{"compound": "monoclinic Y2RuGa2", "space_group": "C2/m, No. 12", "method": "r2SCAN", "formation energy [eV per atom]": -0.7}